DFT results

| formula | space group | method | magnetic moment [μB per atom] |
|---|---|---|---|
| SnVZrSe₆ | P3m1 | HSE12 | 0.1 |
| PbCuCe | P6₃/mmc | TASK | 0.4 |